Calculated properties

Task: estimate the HSE06 hybrid DFT result for an O vacancy near the interface of SiO2 on Si(001) (model 2) (0.8 Å into the Si from interface 1) (remark: one site in one model; shallow levels aren't counted).
Answer: defect charge stable across the Si bandgap 0.00 e

Task: estimate the HSE06 hybrid DFT result for trivalent Si center back-bonded to two N atoms and one O atom near the Si(001)/Si$_2$N$_2$O interface (3.5 Å into the amorphous Si2N2O from interface 1) (remark: one site in one model; shallow levels aren't counted).
Answer: defect charge stable across the Si bandgap 0.00 e

Q: What does r2SCAN meta-GGA give for O-vacancy defect near the interface between Si$_4$O$_5$N$_2$ and Si(001) (3.4 Å into the amorphous Si4O5N2 from interface 2, at a site bonded to 2 Si) (remark: one site in one model; shallow levels aren't counted)?
A: The defect charge stable across the Si bandgap is 0.00 e.

Task: estimate the HSE06 hybrid DFT result for an O vacancy near the interface of HfO2/SiO2 on Si(110) (2.5 Å into the amorphous SiO2 from interface 1, the upper (110) face of Si against SiO2, at a site bonded to 2 Si) (remark: one site in one model; shallow levels aren't counted).
Answer: defect charge stable across the Si bandgap 0.00 e

Q: What does HISS give for a silicon vacancy close to the Si(001)/HfO$_2$ interface (0.3 Å into the Si from interface 1, the upper (001) face of Si against HfO2, at a site bonded to 2 O + 2 Si) (remark: one site in one model; shallow levels aren't counted; includes a wider rearrangement of the stack)?
A: The defect charge stable across the Si bandgap is 0.00 e.

Task: estimate the HISS result for a Si dangling bond with two Si back bonds and one O back bond near the Si(001)/Al$_2$O$_3$ interface after F addition (0.6 Å into the Si from interface 1, the upper (001) face of Si against Al2O3) (remark: one site in one model; shallow levels aren't counted; a lower structure may be missing).
Answer: defect charge stable across the Si bandgap 0.00 e

Q: What does TASK give for an N vacancy near the interface of Si3N4 on Si(111) (3.6 Å into the amorphous Si3N4 from interface 2, at a site bonded to 3 Si) (remark: one site in one model; shallow levels aren't counted; includes a wider rearrangement of the stack; its rebonding leaves an atom further out short of a bond)?
A: The defect charge stable across the Si bandgap is 1 e.